First-principles data

We ran EAM (force field) on L1₂-ordered Pt$_{3}$Ag (+0.75% strain applied along the [111] axis) and found that its strain-induced change in total energy is 0.582 meV per atom and its uniaxial stress σ (positive in tension) is 1.627 GPa.
When As1 B1 Cd1 O5 in P3$_{1}$21 is calculated with HSE12s, the calculated band gap E$_{g}$ is 3.97 eV.
When HfZrTaSe6 in Cm (on the lattice of HfZrTaS6) is calculated with vdW-DF-C09, the density of states N(E) averaged over approximately E$_{F}$ ± 0.2 eV is 0.315 states/eV per atom.
When Sc2InS in R-3m is calculated with hybrid DFT (HSE06), the density of states N(E) averaged over approximately E$_{F}$ ± 0.2 eV is 0.384 states/eV per atom, the mean carrier speed at the Fermi energy is 4.740 10⁵ m/s, the Voigt–Reuss–Hill shear modulus is 49.09 GPa, the VRH Young's modulus is 122.8 GPa, the stiffness matrix element C11 is 142.4 GPa and the stiffness matrix element C12 is 32.13 GPa.
When Cd1 Ir5 La2 Pt1 in Cm (pressure: 5 GPa) is calculated with DFT (r2SCAN), the V/N is 18.9 Å3/atom.
When ordered Ta$_{0.5}$Nb$_{0.5}$As in Imm2 is calculated with PET-OMat-S (machine-learned potential), the lowest optical-branch frequency at the BZ center (negative for an imaginary mode) is 130.9 cm⁻¹.
When Mn5Ge in P-62m is calculated with DFT (PBEsol) (remark: without LO-TO splitting), the maximum zone-center phonon frequency (no LO-TO splitting) is 307 cm⁻¹.
We ran hybrid DFT (HSE06) on Mg2ZrNi4Ge in P4/mmm (on the lattice of Mg2ZrRh4Ge) and found that its calculated band gap E$_{g}$ is 0.00 eV.
When Cu4 Sn1 Zn1 in C2/m is calculated with PET-MAD-S 1.6 (machine-learned potential) (remark: doubtful: it relaxed to a cell whose proportions differ from the given one's by over 8%), the formation energy per atom is 0.02 eV atom⁻¹.
In the lab, unstrained Si (phase not stated) shows an electron mass of 0.19 m_e (lowest value of the anisotropic mass). We ran DFT (r2SCAN) on open-framework Si (Si24) (+0.8% strain applied along the [001] axis) and found that its electron band mass is 0.29 m_0.
When In1 S2 Sb3 Se2 Te2 in Cm (same cell size and shape as BiSb$_{3}$S$_{2}$Se$_{2}$Te$_{2}$) is calculated with HSE06+D3(BJ), the calculated band gap E$_{g}$ is 0.50 eV.
We ran DFT (r2SCAN) on ordered Hf$_{1.5}$Ti$_{0.5}$N in Amm2 (-1% equibiaxial strain in (001)) and found that its unit-cell edge length a is 3.161 Å, its unit-cell parameter b is 7.439 Å, its c-axis length is 7.315 Å, its calculated density is 11.80 g/cm³, its avg. NN distance r$_{NN}$ is 2.157 Å and its minimum first-shell distance around Ti is 2.104 Å.